{"compound": "bond scission in AlCl3* forming AlCl2* + Cl* on Al-terminated θ-CuAl2(001) after preadsorption of 6.8 I atoms nm⁻²", "system": "in-plane cell area 1.46 nm²", "method": "r²SCAN+rVV10//rev-vdW-DF2", "remark": "the same calculation in rev-vdW-DF2 missed its lab check on clean surfaces' barriers; the saddle has no imaginary mode on a rigid slab; the surface itself rearranges; the layer rearranges into a higher form than its reference, and a lower one may exist; it binds differently on the clean surface", "transition-state destabilisation relative to the clean surface, both energies referenced to the gas (positive = less stable) [eV]": 1.81}
{"compound": "silicon-rich hydrogenated amorphous silicon nitride (SiN:H) with 13% H (modelled as Si52N56H16)", "system": "reaction Si-H + NH3 → Si-NH2 + H2 of one molecule with one Si-H bond, at one 1.48 Å bond picked as typical, with the attacked Si bonded to H at 1.48, N at 1.75, N at 1.76 and Si at 2.25 Å, and the leaving H to 1 Si, in the product", "method": "r²SCAN+rVV10", "remark": "the glass is a bond-switching model", "Si···N separation of the attacked centre and the guest molecule's N [angstrom]": 1.73}